Computed values

Hg2ZnTe3 in Imm2 | PET-OMAD-S+D3(BJ) (machine-learned potential) | formation energy from the elements -0.13 eV per atom
collapsed tetragonal LaFe2As2 | LAK (remark: doubtful: it includes the strain energy of another functional's geometry) | formation energy from the elements -0.24 eV per atom
TiGeSi2O8 in P3m1 | PBEsol | formation energy from the elements -2.54 eV per atom
PbGe3Se8 in Cmmm | PET-OMat-S (machine-learned potential) | formation energy from the elements 0.09 eV per atom
Cu3Au-type LiAu3 | SevenNet-l3i5 (machine-learned potential) | formation energy from the elements -0.36 eV per atom
Cr2PCl in R3m | RPBE (remark: doubtful: it includes the strain energy of another functional's geometry) | formation energy from the elements -0.02 eV per atom
WCoGe in P-62m | PET-OMat-S (machine-learned potential) | formation energy from the elements 0.05 eV per atom
SiSeBr2 in C2/m | r²SCAN (remark: doubtful: it includes the strain energy of another functional's geometry) | formation energy from the elements -0.15 eV per atom
BaInAs in P63/mmc | PET-OMAD-S (machine-learned potential) | formation energy from the elements -0.63 eV per atom
B2 AuMg in Pm-3m | PET-MAD-S 1.6 (machine-learned potential) | formation energy from the elements -0.60 eV per atom
AlGaZnO4 in Imma | LDA (remark: doubtful: it includes the strain energy of another functional's geometry) | formation energy from the elements -2.54 eV per atom
ordered LaAl1.5In0.5 in Pmm2 | r²SCAN | formation energy from the elements -0.54 eV per atom
Mn2SeTe in P4mm | r²SCAN (remark: doubtful: it includes the strain energy of another functional's geometry) | formation energy from the elements -0.16 eV per atom
HfSnO4 in Pnc2 | PW91 | formation energy from the elements -2.55 eV per atom
ordered W0.5Mo0.5GeSi in P4mm | MACE-MPA-0 (machine-learned potential) | formation energy from the elements -0.22 eV per atom
TiSi2C2Sn in P3m1 | MACE-MPA-0 (machine-learned potential) | formation energy from the elements 0.37 eV per atom
AuHgSn8 in C222 | PBE | formation energy from the elements 0.01 eV per atom
CdZnAsI in P3m1 | r2SCAN+D3(BJ) (remark: doubtful: it includes the strain energy of another functional's geometry) | formation energy from the elements -0.43 eV per atom
ordered In0.5Ga0.25Al0.25As in P3m1 | PBEsol | formation energy from the elements -0.24 eV per atom
BaCo2SbAsO8 in R3 | revPBE | formation energy from the elements -1.28 eV per atom
NbC in P63/mmc | RPBE (remark: doubtful: it includes the strain energy of another functional's geometry) | formation energy from the elements -0.56 eV per atom; vs expt.: NbC (Fm-3m): formation enthalpy = -33.2 kcal/mol (298 K)
ordered Ga0.5Al0.5N in P2/m | PW91 (remark: doubtful: it includes the strain energy of another functional's geometry) | formation energy from the elements -0.78 eV per atom
ordered WTe1.5S0.5, two-dimensional structure | LDA (remark: doubtful: it includes the strain energy of another functional's geometry) | formation energy from the elements -0.17 eV per atom
ordered AgGa1.75Al0.25 in Amm2 | rSCAN (remark: doubtful: it includes the strain energy of another functional's geometry) | formation energy from the elements 0.05 eV per atom
YMoPt2 in Amm2 | SevenNet-0 (machine-learned potential) (remark: doubtful: it relaxed to a cell whose proportions differ from the given one's by over 8%) | formation energy from the elements -0.61 eV per atom
AsGa2AlSb4 in P-4m2 | LDA | formation energy from the elements 0.06 eV per atom
Mn2CoFe in P4/mmm | LDA | formation energy from the elements 0.12 eV per atom
Pb4SSeTe2 in Pm | rev-vdW-DF2 | formation energy from the elements -0.48 eV per atom
YScInN3 in I4mm | PBEsol | formation energy from the elements -1.22 eV per atom
YSc2AlN4 in I4/mmm | vdW-DF (remark: doubtful: it includes the strain energy of another functional's geometry) | formation energy from the elements -1.80 eV per atom
ordered PbSnSe1.5S0.5 in I4/mmm | r2SCAN+rVV10 | formation energy from the elements -0.56 eV per atom
Cs2CuBiBr6 in P4/mmm | PBEsol | formation energy from the elements -1.16 eV per atom